Calculated properties

Ni4Cu3BiO12 (Im-3, no. 204); r2SCAN+U; magnetisation μ0M 0.25 T; spin polarization at the Fermi level 100 %
V2RbCsBr8 (R-3, no. 148); r2SCAN+U+rVV10; magnetisation μ0M 0.11 T